DFT results

Calculations on the reaction Ge2H6(g) → Ge2H5* + H* (dissociative adsorption) at the two atoms of one dimer (bare Ge and bare Ge) on clean Ge(001)-(2×1) surface (2.56 nm² cell) with transition-state theory on HSE06-D3(BJ)//r2SCAN+rVV10 (remark: r2SCAN+rVV10 missed its lab check on barriers) yield a log rate (base 10, s⁻¹ per free site) with the gas at 1 Torr as the initial state, at 300 °C of 2.1, a log rate (base 10, s⁻¹ per free site) with the gas at 1 Torr as the initial state, at 400 °C of 2.0, a log rate (base 10, s⁻¹ per free site) with the gas at 1 Torr as the initial state, at 500 °C of 1.9, a log10(k/s⁻¹) from the adsorbed state at 300 °C of 6.6, a log10(k/s⁻¹) from the adsorbed state at 400 °C of 7.4 and a log10(k/s⁻¹) from the adsorbed state at 500 °C of 8.0. With transition-state theory on ωB97M-V//r2SCAN+rVV10 with a CCSD(T) cluster correction, we obtain for the etch step (*O)2SiF(OH) + H2O(g) → (*O)SiF(OH)2 + *OH (H2O breaking the Si-O back bond) on α-quartz SiO2(0001) with 9.7 geminal silanols per nm² (1.44 nm² cell) (remark: r2SCAN+rVV10 missed its lab check on barriers; a higher saddle may lie on the way) a lg(r/s⁻¹) per free surface site at 25 °C, starting from the gas at a pressure of 1 Torr of -18.5, a lg(r/s⁻¹) per free surface site at 250 °C, starting from the gas at a pressure of 1 Torr of -9.8, a lg(r/s⁻¹) per free surface site at 600 °C, starting from the gas at a pressure of 1 Torr of -5.0, a log10(k/s⁻¹) from the adsorbed state at 25 °C of -15.9, a log10(k/s⁻¹) from the adsorbed state at 250 °C of -4.0 and a log10(k/s⁻¹) from the adsorbed state at 600 °C of 2.3. Calculations on the ligand transfer Cl* + Al(CH3)3 → CH3* + AlCl(CH3)2, which hands CH3 to a top Hf atom (originally bonded to 4 O and 3 Cl) on chlorine-terminated m-HfO2(-111) with a Cl surface density of 9.2 nm⁻² (1.31 nm² cell) with transition-state theory on HSE06-D3(BJ)//r2SCAN+rVV10 (remark: r2SCAN+rVV10 missed its lab check on barriers; a lower path may exist; includes the strain of a crowded layer) yield a lg(r/s⁻¹) per free surface site at 150 °C, starting from the gas at a pressure of 1 Torr of -9.1, a lg(r/s⁻¹) per free surface site at 250 °C, starting from the gas at a pressure of 1 Torr of -7.6, a lg(r/s⁻¹) per free surface site at 350 °C, starting from the gas at a pressure of 1 Torr of -6.5, a log10(k/s⁻¹) from the adsorbed state at 150 °C of -4.8, a log10(k/s⁻¹) from the adsorbed state at 250 °C of -1.8 and a log10(k/s⁻¹) from the adsorbed state at 350 °C of 0.2. With transition-state theory on HSE06-D3(BJ)//r2SCAN+rVV10 with a ωB97M-V cluster correction, we obtain for the reaction H(g) + CH3* → CH4(g) (abstraction by a radical) at a surface C atom on otherwise H-passivated 4H-SiC (000-1) surface (a neighbouring C bears H, 0.98 nm² cell) (remark: r2SCAN+rVV10 missed its lab check on barriers) a lg(r/s⁻¹) per vacant site for reaction from the gas phase at 1100 °C and 1 Torr of 0.5, a lg(r/s⁻¹) per vacant site for reaction from the gas phase at 1350 °C and 1 Torr of 1.3 and a lg(r/s⁻¹) per vacant site for reaction from the gas phase at 1600 °C and 1 Torr of 1.9. Calculations on the etch step F2(g) → F (on its neighbour Si and a further Si) + F (on its neighbour Si), with the surface's Si-Si parted (the first reaction of F2 near the Ge-Si dimer bond of (*Si)2(*SiF)GeF) on Si0.5Ge0.5(100)-(2×1) with one F per dimer atom (at a site where one Ge atom starts bonded to F at 1.74, Si at 2.40, Si at 2.41, Si at 2.46 Å, 1.22 nm² cell) with transition-state theory on HSE06-D3(BJ)//r2SCAN+rVV10 with a ωB97M-V cluster correction (remark: r2SCAN+rVV10 missed its lab check on barriers; another bond may react more easily; one random arrangement of the alloy; the saddle may be that of another motion) yield a lg(r/s⁻¹) per free surface site at 25 °C, starting from the gas at a pressure of 1 Torr of 2.3, a lg(r/s⁻¹) per free surface site at 250 °C, starting from the gas at a pressure of 1 Torr of 2.8 and a lg(r/s⁻¹) per free surface site at 600 °C, starting from the gas at a pressure of 1 Torr of 3.2. Calculations on the etch step (*Si)3Si(NH2) + HCl(g) → (*Si)2SiCl(NH2) + *SiH (HCl breaking the Si-Si back bond) on Si(111) with a monolayer of H (one on each outermost Si atom) (1.15 nm² cell) with transition-state theory on r2SCAN+rVV10 (remark: this method missed its lab check on barriers; a lower path may exist) yield a log10 of the rate of passage through the TS in s⁻¹ per free site from the gas-phase reactant at 1 Torr and 25 °C of -19.1, a log10 of the rate of passage through the TS in s⁻¹ per free site from the gas-phase reactant at 1 Torr and 250 °C of -9.9, a log10 of the rate of passage through the TS in s⁻¹ per free site from the gas-phase reactant at 1 Torr and 600 °C of -4.9, a log10(k/s⁻¹) for barrier crossing from the adsorbed state at 25 °C of -14.3, a log10(k/s⁻¹) for barrier crossing from the adsorbed state at 250 °C of -2.8 and a log10(k/s⁻¹) for barrier crossing from the adsorbed state at 600 °C of 3.4. With transition-state theory on HSE06-D3(BJ)//r2SCAN+rVV10, we obtain for the reaction SiH3CH3(g) → SiH2CH3* + H* (dissociative adsorption; SiH2CH3 goes to the As atom and H to the Si atom) at the two atoms of one dimer (bare Si and bare As) on clean Si(001)-(2×1) surface (2.36 nm² cell) (remark: r2SCAN+rVV10 missed its lab check on barriers; its electronic state is in doubt) a log rate (base 10, s⁻¹ per free site) with the gas at 1 Torr as the initial state, at 400 °C of 0.6, a log rate (base 10, s⁻¹ per free site) with the gas at 1 Torr as the initial state, at 600 °C of 0.9, a log rate (base 10, s⁻¹ per free site) with the gas at 1 Torr as the initial state, at 800 °C of 1.1, a log rate (base 10, s⁻¹ per free site) with the gas at 1 Torr as the initial state, at 1000 °C of 1.3, a log10(k/s⁻¹) from the adsorbed state at 400 °C of 6.7 and a log10(k/s⁻¹) from the adsorbed state at 600 °C of 7.9. Calculations on the etch step (*N)2SiF2 + COF2(g) → (*N)SiF3 + *N(COF) (COF2 breaking the Si-N back bond; once the site has reacted with 1 HF) on amorphous Si3N4 with 4.3 F and 4.3 NH per nm² (at the Si that starts bonded to F at 1.58, F at 1.58, N at 1.72 and N at 1.74 Å, whose 1.72 Å bond breaks, 1.16 nm² cell) with transition-state theory on RPBE//r2SCAN+rVV10 (remark: r2SCAN+rVV10 missed its lab check on barriers; its edge-sharing tetrahedra may be unusually reactive; one patch of a glass that a learned potential made; one site of one small amorphous model; the surface is metastable, as it has a lower form) yield a log10 of the rate of passage through the TS in s⁻¹ per free site from the gas-phase reactant at 1 Torr and 25 °C of -25.0, a log10 of the rate of passage through the TS in s⁻¹ per free site from the gas-phase reactant at 1 Torr and 250 °C of -14.3 and a log10 of the rate of passage through the TS in s⁻¹ per free site from the gas-phase reactant at 1 Torr and 600 °C of -8.4. Calculations on the reaction PH3(g) → PH2* + H* (dissociative adsorption) at the two atoms of one dimer (bare Si and bare Si) on clean Si(001)-2×1, with one Ga atom just under the site (2.36 nm² cell) with transition-state theory on rev-vdW-DF2//r2SCAN+rVV10 (remark: r2SCAN+rVV10 missed its lab check on barriers) yield a log rate (base 10, s⁻¹ per free site) with the gas at 1 Torr as the initial state, at 600 °C of 4.3, a log rate (base 10, s⁻¹ per free site) with the gas at 1 Torr as the initial state, at 800 °C of 4.0 and a log rate (base 10, s⁻¹ per free site) with the gas at 1 Torr as the initial state, at 1000 °C of 3.8. With transition-state theory on r2SCAN+rVV10, we obtain for the reaction SiH3CH3(g) → SiH2CH3* + H* (dissociative adsorption) at the two atoms of one dimer (bare Si and bare Si) on clean Si(001)-2×1 with a single Sn atom at the nearest non-bonded equivalent surface site (2.36 nm² cell) (remark: this method missed its lab check on barriers) a log rate (base 10, s⁻¹ per free site) with the gas at 1 Torr as the initial state, at 400 °C of 3.4, a log rate (base 10, s⁻¹ per free site) with the gas at 1 Torr as the initial state, at 600 °C of 3.1, a log rate (base 10, s⁻¹ per free site) with the gas at 1 Torr as the initial state, at 800 °C of 2.9, a log rate (base 10, s⁻¹ per free site) with the gas at 1 Torr as the initial state, at 1000 °C of 2.9, a log10(k/s⁻¹) from the adsorbed state at 400 °C of 9.3 and a log10(k/s⁻¹) from the adsorbed state at 600 °C of 10.0. Calculations on the etch step *Ga + *NH2 + HF(g) → *Ga-F + NH3(g) (HF turning NH2 into NH3; once the site has reacted with 2 HF) on uncovered GaN (10-10) crystal face (0.99 nm² cell) with transition-state theory on HSE06-D3(BJ)//r2SCAN+rVV10 (remark: not checked against measurements; the products lie above the transition state) yield a log10 of the rate of passage through the TS in s⁻¹ per free site from the gas-phase reactant at 1 Torr and 250 °C of -5.9, a log10 of the rate of passage through the TS in s⁻¹ per free site from the gas-phase reactant at 1 Torr and 600 °C of -2.3, a log10(k/s⁻¹) for barrier crossing from the adsorbed state at 25 °C of -16.2, a log10(k/s⁻¹) for barrier crossing from the adsorbed state at 250 °C of -3.4 and a log10(k/s⁻¹) for barrier crossing from the adsorbed state at 600 °C of 3.4. With transition-state theory on r2SCAN+rVV10, we obtain for the reaction Ge2H6(g) → GeH3* + GeH3* (dissociative adsorption) at the two atoms of one dimer (bare Ge and bare Ge) on otherwise hydrogen-covered Si0.75Ge0.25(001)-(2×1) surface, epitaxially strained to the Si lattice parameter (−1.0%) (2.36 nm² cell) (remark: this method missed its lab check on barriers; one random arrangement of the alloy) a log rate (base 10, s⁻¹ per free site) with the gas at 1 Torr as the initial state, at 400 °C of -1.1, a log rate (base 10, s⁻¹ per free site) with the gas at 1 Torr as the initial state, at 600 °C of -0.4, a log rate (base 10, s⁻¹ per free site) with the gas at 1 Torr as the initial state, at 800 °C of 0.1, a log rate (base 10, s⁻¹ per free site) with the gas at 1 Torr as the initial state, at 1000 °C of 0.4, a log10(k/s⁻¹) from the adsorbed state at 400 °C of 6.4 and a log10(k/s⁻¹) from the adsorbed state at 600 °C of 7.8. With transition-state theory on HSE06-D3(BJ)//r2SCAN+rVV10, we obtain for the reaction PH3(g) → PH2* + H* (dissociative adsorption; PH2 goes to the Ga atom and H to the As atom) at a threefold atom at the trench's edge and the dimer atom that it bears (bare Ga and bare As) on clean GaAs(001)(2×4)-β2 (2.55 nm² cell) (remark: r2SCAN+rVV10 missed its lab check on barriers) a log rate (base 10, s⁻¹ per free site) with the gas at 1 Torr as the initial state, at 400 °C of 0.0, a log rate (base 10, s⁻¹ per free site) with the gas at 1 Torr as the initial state, at 550 °C of 0.5, a log rate (base 10, s⁻¹ per free site) with the gas at 1 Torr as the initial state, at 700 °C of 0.9, a log10(k/s⁻¹) from the adsorbed state at 400 °C of 3.5, a log10(k/s⁻¹) from the adsorbed state at 550 °C of 5.1 and a log10(k/s⁻¹) from the adsorbed state at 700 °C of 6.2. Calculations on the etch step PF3(g) → F (on 1 In and 1 Zn) + PF2 (on 1 O) (PF3 breaking its P-F bond) on clean amorphous InGaZnO4 surface (1.16 nm² cell) with transition-state theory on r2SCAN+rVV10 (remark: not checked against measurements; one patch of a glass that a learned potential made) yield a log10 of the rate of passage through the TS in s⁻¹ per free site from the gas-phase reactant at 1 Torr and 250 °C of 3.3, a log10 of the rate of passage through the TS in s⁻¹ per free site from the gas-phase reactant at 1 Torr and 600 °C of 2.4, a log10(k/s⁻¹) for barrier crossing from the adsorbed state at 25 °C of 4.6, a log10(k/s⁻¹) for barrier crossing from the adsorbed state at 250 °C of 7.5 and a log10(k/s⁻¹) for barrier crossing from the adsorbed state at 600 °C of 9.0. Calculations on the ligand transfer F* + SiHCl(CH3)2 → Cl* + SiHF(CH3)2, which hands Cl to a top Al atom (originally bonded to 2 O and 2 F) on fluorinated alpha-Al2O3(0001), 10.2 F/nm² (1.37 nm² cell) with transition-state theory on ωB97M-V//r2SCAN+rVV10 (remark: r2SCAN+rVV10 missed its lab check on barriers; the starting site has a lower form) yield a lg(r/s⁻¹) per free surface site at 150 °C, starting from the gas at a pressure of 1 Torr of 3.1, a lg(r/s⁻¹) per free surface site at 250 °C, starting from the gas at a pressure of 1 Torr of 2.6, a lg(r/s⁻¹) per free surface site at 350 °C, starting from the gas at a pressure of 1 Torr of 2.3, a log10(k/s⁻¹) from the adsorbed state at 150 °C of 6.6, a log10(k/s⁻¹) from the adsorbed state at 250 °C of 7.7 and a log10(k/s⁻¹) from the adsorbed state at 350 °C of 8.5. Calculations on the etch step CH3F(g) → CH3 (on 1 O) + F (on 1 Ti) (CH3F breaking its C-F bond) on adsorbate-free, TiO2-terminated (001) slab of tetragonal SrTiO3 (1.21 nm² cell) with transition-state theory on ωB97M-V//r2SCAN+rVV10 (remark: not checked against measurements) yield a lg(r/s⁻¹) per free surface site at 250 °C, starting from the gas at a pressure of 1 Torr of -10.0, a lg(r/s⁻¹) per free surface site at 600 °C, starting from the gas at a pressure of 1 Torr of -5.0, a log10(k/s⁻¹) from the adsorbed state at 25 °C of -19.3, a log10(k/s⁻¹) from the adsorbed state at 250 °C of -5.8 and a log10(k/s⁻¹) from the adsorbed state at 600 °C of 1.4.